| compound | space group | case | theory | remark | result | expt. |
|---|---|---|---|---|---|---|
| wolframite InTaO$_{4}$ | P2/c | C$_\text{O}$ center (next to 1 In and 2 Ta), 1/16 substitution | DD-RSH-CAM | - | calculated largest spacing between adjacent energy levels near the Fermi level 3.392 eV; calculated gap between the highest occupied and lowest unoccupied levels 3.392 eV; net μ$_{spin}$ per cell 2 μ_B; maximum site-projected spin moment 1.193 μ_B | - |
| Cs$_{2}$MoOBr$_{5}$ | I4mm | S$_\text{O}$ center, 1/4 substitution | HSE06 | - | calculated largest spacing between adjacent energy levels near the Fermi level 2.201 eV; calculated gap between the highest occupied and lowest unoccupied levels 2.201 eV; net μ$_{spin}$ per cell 4 μ_B; maximum site-projected spin moment 0.814 μ_B | - |
| Sr2ScRuO6 | No. 148 | F substitutional on O, site fraction 1/18 | HISS | not the ground state; doubtful: the cell isn't fully relaxed | calculated largest spacing between adjacent energy levels near the Fermi level 2.097 eV; calculated gap between the highest occupied and lowest unoccupied levels 2.097 eV; net μ$_{spin}$ per cell 8 μ_B; maximum site-projected spin moment 1.928 μ_B | - |
| chalcopyrite AgAlSe2 | I-42d | Zr substituting for Al, 1 in 10 | HSE06 | - | calculated largest spacing between adjacent energy levels near the Fermi level 1.555 eV; calculated gap between the highest occupied and lowest unoccupied levels 0.742 eV; net μ$_{spin}$ per cell 1 μ_B; maximum site-projected spin moment 0.618 μ_B | undoped AgAlSe2 (chalcopyrite, I-42d): band gap = 2.55 eV |
| Al$_{6}$NAsSb$_{4}$ | C2 | - | HSE06 | - | calculated largest spacing between adjacent energy levels near the Fermi level 0.344 eV; calculated gap between the highest occupied and lowest unoccupied levels 0.344 eV | - |
| Ca$_{2}$SbAt | R$\bar{3}$m | - | r²SCAN+rVV10 | - | calculated largest spacing between adjacent energy levels near the Fermi level 1.573 eV; calculated gap between the highest occupied and lowest unoccupied levels 1.573 eV | - |
| Zn$_{6}$S$_{3}$Se$_{2}$Te | P3m1 | O$_\text{i}^{×}$ center, periodic cell with 36 atoms | B1WC | - | calculated largest spacing between adjacent energy levels near the Fermi level 1.488 eV; calculated gap between the highest occupied and lowest unoccupied levels 1.488 eV | - |
| Nb$_{2}$S$_{9}$ | P$\bar{1}$ | Te$_\text{S}$ center (site 5 of 9), doped with 5.56% tellurium | r²SCAN+rVV10 | - | calculated largest spacing between adjacent energy levels near the Fermi level 1.073 eV; calculated gap between the highest occupied and lowest unoccupied levels 1.073 eV | - |